Simulation summary

[RPBE//r²SCAN+rVV10] fluorinated bixbyite Y2O3(111) slab with 3.1 F_bridge per nm² plus 2.1 adsorbed HF per nm², reaction HF(g) → HF(surface, split or whole), 1.94 nm^2 surface supercell (remark: not checked against measurements): average reaction energy from zero to this coverage = -1.64 eV, mean ΔE_rxn from 1.0 nm⁻² up to this coverage = -1.57 eV
[rev-vdW-DF2//r²SCAN+rVV10] ZrN(100) + 2.4 I/nm² (adsorbed on the bare surface), reaction 1/2 I2(g) → I(surface), 0.84 nm^2 surface supercell (remark: not checked against measurements): average reaction energy from zero to this coverage = -2.35 eV, mean ΔE_rxn from 1.2 nm⁻² up to this coverage = -2.26 eV
[HSE06//r²SCAN+rVV10] initially bare anatase TiO2(001), after replacing 3.1 O per nm² by 2 F each, reaction O(surface) + F2(g) → 2 F(surface) + 1/2 O2(g), 1.28 nm² cell (remark: not checked against measurements; the starting surface has a lower form): average reaction energy from zero to this coverage = -5.58 eV
[r²SCAN+rVV10] Cl-terminated Ge(111) (one Cl per top Ge) with 2.4 O per nm² adsorbed, reaction H2O(g) → O(surface) + H2(g), 1.25 nm^2 surface supercell (remark: this method missed its lab check on metals; a rebuilt layer, which a real surface needn't reach): average reaction energy from zero to this coverage = 0.51 eV
[HSE06//r²SCAN+rVV10] diamond(111), with one H on each top C atom, after replacing 4.6 H per nm² by F, reaction H(surface) + HF(g) → F(surface) + H2(g), 0.88 nm² cell (remark: r2SCAN+rVV10 missed its lab check on metals): average reaction energy from zero to this coverage = 0.88 eV, mean ΔE_rxn from 1.1 nm⁻² up to this coverage = 0.89 eV
[r²SCAN+rVV10] H-terminated 4H-SiC(0001) (one H per top Si) with 6.1 H per nm² replaced by Br, reaction H(surface) + HBr(g) → Br(surface) + H2(g), 0.98 nm^2 surface supercell (remark: this method missed its lab check on metals; on the hexagonally stacked one of this polytype's two terraces): average reaction energy from zero to this coverage = -0.74 eV, mean ΔE_rxn from 3.1 nm⁻² up to this coverage = -0.53 eV
[r²SCAN+rVV10] W(110)-(2×1)-O (0.5 ML, threefold hollow sites) after adsorption of 21.2 F atoms/nm², reaction F(g) → F(surface), 1.13 nm^2 surface supercell (remark: this method missed its lab check; a rebuilt layer, which a real surface needn't reach): average reaction energy from zero to this coverage = -4.33 eV